| Formula | Space group | System | Theory | Remark | Result |
|---|---|---|---|---|---|
| Ni4CrZr | F-43m, no. 216 | neutral antisite Ni on the Cr sublattice, 24-atom simulation cell | DFT (r2SCAN) | not the ground state | mean density of states in a window of roughly ±0.4 eV centred on E_F 0.861 states/eV per atom; spin polarization near E_F -13.13 %; net spin magnetisation per cell 17.03 μB; highest spin moment of any atom 3.645 μB |
| Cu3Ag2Co3 | P3m1, no. 156 | Pt at the Cu position (site 2 of 3), with 8.33% platinum | DFT-PBEsol | - | mean density of states in a window of roughly ±0.4 eV centred on E_F 0.741 states/eV per atom; spin polarization near E_F -50.83 %; net spin magnetisation per cell 19.19 μB; highest spin moment of any atom 1.661 μB |
| Y5LaSbAs5 | P1, no. 1 | - | DFT (r2SCAN) | - | mean density of states in a window of roughly ±0.4 eV centred on E_F 0.099 states/eV per atom; formation energy referenced to the C2/m phases of LaY5Sb6 and LaY5As6 17.14 meV/atom |
| Sn7Cu2Sr3 | P2/m, no. 10 | - | r²SCAN+D3(BJ)-ATM+SOC | - | mean density of states in a window of roughly ±0.4 eV centred on E_F 0.388 states/eV per atom |
| Zr5Te6 | P-3m1, no. 164 | I at the Te position (site 1 of 3), 1 in every 18 substituted | HSEsol | - | mean density of states in a window of roughly ±0.4 eV centred on E_F 0.418 states/eV per atom |
| RuFeBe2Si2 | Amm2, no. 38 | - | DFT (LDA) | - | mean density of states in a window of roughly ±0.4 eV centred on E_F 0.155 states/eV per atom |
| AgAuSr | Pnma, no. 62 | Ca at the Sr position, 1 in every 8 substituted | HISS | - | mean density of states in a window of roughly ±0.4 eV centred on E_F 0.292 states/eV per atom |
| Rh2UB2C | I4/mmm, no. 139 | La at the U position, with 11.1% lanthanum | DFT (r2SCAN) | - | mean density of states in a window of roughly ±0.4 eV centred on E_F 0.472 states/eV per atom; spin polarization near E_F 57.06 %; net spin magnetisation per cell 17.1 μB; highest spin moment of any atom 2.072 μB |
| NiPt3Ca2Si4 | P-4m2, no. 115 | neutral Si interstitial, 30-atom simulation cell | r²SCAN+SOC | - | mean density of states in a window of roughly ±0.4 eV centred on E_F 0.381 states/eV per atom |
| Al5Mo | R-3c, no. 167 | Ga at the Al position (next to 9 Al and 3 Mo), 1 in every 40 substituted | hybrid DFT (HSE06) | - | mean density of states in a window of roughly ±0.4 eV centred on E_F 0.207 states/eV per atom |
| HfNbAu | P4/nmm | - | WC | - | mean density of states in a window of roughly ±0.4 eV centred on E_F 0.778 states/eV per atom |
| AgCu2I4 | I-4 | - | HISS | - | mean density of states in a window of roughly ±0.4 eV centred on E_F 0.604 states/eV per atom |
| CuAsSe | Pnma | - | hybrid DFT (HSE06) | - | mean density of states in a window of roughly ±0.4 eV centred on E_F 0.050 states/eV per atom |
| InAgMg14 | P4/mmm, no. 123 | neutral vacant Mg site (site 4 of 5), 32-atom simulation cell | WC | - | mean density of states in a window of roughly ±0.4 eV centred on E_F 0.444 states/eV per atom |
| Au10Pd2Ca | P-1, no. 2 | - | DFT-PBEsol | - | mean density of states in a window of roughly ±0.4 eV centred on E_F 0.353 states/eV per atom |
| Al4RhYGe2 | R-3m, no. 166 | - | M11-L | - | mean density of states in a window of roughly ±0.4 eV centred on E_F 0.248 states/eV per atom |
| InLa2CaO | P4/mmm, no. 123 | neutral vacant O site, 30-atom simulation cell | DFT (r2SCAN) | - | mean density of states in a window of roughly ±0.4 eV centred on E_F 0.582 states/eV per atom |
| Ni7Pt2Fe3 | P-4m2, no. 115 | - | OFR2 | - | mean density of states in a window of roughly ±0.4 eV centred on E_F 0.833 states/eV per atom; spin polarization near E_F -58.65 %; highest spin moment of any atom 3.085 μB |
| DyFeSi | P4/nmm | - | HSEsol | - | mean density of states in a window of roughly ±0.4 eV centred on E_F 1.018 states/eV per atom; spin polarization near E_F -73.50 %; highest spin moment of any atom 4.803 μB |
| V2Se | P4/nmm | I substituting for Se, 1 in 8 | rVV10 | - | mean density of states in a window of roughly ±0.4 eV centred on E_F 0.876 states/eV per atom |
| Sc5SeS5 | C2/m, no. 12 | - | DFT (r2SCAN) | - | mean density of states in a window of roughly ±0.4 eV centred on E_F 0.378 states/eV per atom |
| La3Rh2In3 | P-1 | neutral In vacancy (3-fold site), 32-atom cell | DFT-PBEsol | - | mean density of states in a window of roughly ±0.4 eV centred on E_F 0.605 states/eV per atom |
| Zn5Cu4 | I4/mmm, no. 139 | Cd at the Zn position (next to 6 Cu and 6 Zn), 1 in every 15 substituted | DFT (r2SCAN) | - | mean density of states in a window of roughly ±0.4 eV centred on E_F 0.228 states/eV per atom |
| FeSi | Pm-3m, no. 221 | Ge at the Fe position, 1 in every 16 substituted | DFT-PBEsol | - | mean density of states in a window of roughly ±0.4 eV centred on E_F 0.601 states/eV per atom |